## Ag6Al [I4/mmm]
r²SCAN results
single-crystal elastic constant C11: 151 GPa
single-crystal elastic constant C12: 69.4 GPa
single-crystal elastic constant C13: 96.9 GPa
single-crystal elastic constant C33: 118 GPa
single-crystal elastic constant C44: 48.6 GPa
single-crystal elastic constant C66: 24.9 GPa

## La₆Sb₃As₂Te [C2/m]
r2SCAN+rVV10 results
single-crystal elastic constant C44: 64.5 GPa
single-crystal elastic constant C55: 30.0 GPa
single-crystal elastic constant C66: 26.5 GPa
single-crystal elastic constant C15: 17.7 GPa
single-crystal elastic constant C25: -9.4 GPa
single-crystal elastic constant C35: -7.7 GPa

## Pd₆Ba₂BAs [R3̄m]
r²SCAN results
single-crystal elastic constant C11: 127 GPa
single-crystal elastic constant C12: 72.8 GPa
single-crystal elastic constant C13: 84.7 GPa
single-crystal elastic constant C33: 123 GPa
single-crystal elastic constant C44: 29.8 GPa
single-crystal elastic constant C14: -6.2 GPa

## Gd2S3 [Pnma]
r²SCAN results
single-crystal elastic constant C11: 110 GPa
single-crystal elastic constant C12: 56.6 GPa
single-crystal elastic constant C13: 64.3 GPa
single-crystal elastic constant C22: 159 GPa
single-crystal elastic constant C23: 52.8 GPa
single-crystal elastic constant C33: 125 GPa

## BaP [Pbca]
r2SCAN+rVV10 results
single-crystal elastic constant C11: 58.3 GPa
single-crystal elastic constant C12: 24.8 GPa
single-crystal elastic constant C13: 25.1 GPa
single-crystal elastic constant C22: 63.2 GPa
single-crystal elastic constant C23: 31.3 GPa
single-crystal elastic constant C33: 66.6 GPa

## Al₄NiBa [Pmma]
r²SCAN results
single-crystal elastic constant C11: 131 GPa
single-crystal elastic constant C12: 39.6 GPa
single-crystal elastic constant C13: 16.9 GPa
single-crystal elastic constant C22: 132 GPa
single-crystal elastic constant C23: 39.3 GPa
single-crystal elastic constant C33: 77.0 GPa

## ordered ScIn₀.₅Al₀.₅ [Pmmm]
r²SCAN results
single-crystal elastic constant C11: 108 GPa
single-crystal elastic constant C12: 59.8 GPa
single-crystal elastic constant C13: 58.7 GPa
single-crystal elastic constant C22: 122 GPa
single-crystal elastic constant C23: 58.0 GPa
single-crystal elastic constant C33: 108 GPa

## BiAgF₄ [P4/mmm]
r²SCAN results
single-crystal elastic constant C11: 142 GPa
single-crystal elastic constant C12: 69.4 GPa
single-crystal elastic constant C13: 53.7 GPa
single-crystal elastic constant C33: 105 GPa
single-crystal elastic constant C44: 17.5 GPa
single-crystal elastic constant C66: 34.0 GPa